Calculated properties

LaRu2B2 (010) surface [Fddd], thickness t = 4.5 Å by r2SCAN => surface energy 1.84 J/m2